Computed values

Task: estimate the DFT-LDA result for a Si dopant on an Al site (SiAl) (site 1 of 2) in Ga2Al2AsSb3 [R3m, rhombohedral] (substituted fraction x = 1/8) (remark: doubtful: it includes the strain energy of another functional's geometry).
Answer: substitution energy 1.35 eV

Q: What does DFT-LDA give for a C dopant on a N site (CN) in wurtzite InN (substituted fraction x = 1/18)?
A: The substitution energy is 3.65 eV.

Q: What does DFT (PBEsol) give for a Sn dopant on an As site (SnAs) in BaCu2PAs [I4mm, tetragonal] (substituted fraction x = 1/5)?
A: The substitution energy is 0.60 eV.

Task: estimate the PBE+D3(BJ) result for a Bi dopant on a Te site (BiTe) in In4TeSe2S [P3m1, trigonal] (substituted fraction x = 1/4).
Answer: substitution energy 1.14 eV

Q: What does PET-MAD-S 1.6 (machine-learned potential) give for a Cl dopant on a S site (ClS) (3-fold site) in Sb2S3 [R-3m, rhombohedral] (substituted fraction x = 1/21) (remark: doubtful: it includes the strain energy of another functional's geometry)?
A: The substitution energy is -0.66 eV.

Q: What does DFT (r2SCAN) give for a S dopant on a Cl site (SCl) in rocksalt CsCl (substituted fraction x = 1/16)?
A: The substitution energy is 3.65 eV.

Task: estimate the RPBE result for Sn substituting for Sc in thortveitite (Sc2Si2O7) [C2/m] (1 in 10) (remark: doubtful: it includes the strain energy of another functional's geometry).
Answer: substitution energy 6.86 eV

Q: What does DFT-LDA give for a Pb dopant on a Ga site (PbGa) in Nb6AlGa [Pm-3, cubic] (substituted fraction x = 1/4) (remark: doubtful: it includes the strain energy of another functional's geometry)?
A: The substitution energy is 1.03 eV.